DFT results

PBEsol+D3 predicts that In2BAlN4 (I-4) (+2% biaxial strain in the (001) plane) has a mean electron effective mass of 0.21 electron masses. DFT (PBE) predicts that MgGeO2 (P4mm) (under an applied pressure of 3 GPa) has a mean electron effective mass of 0.82 electron masses.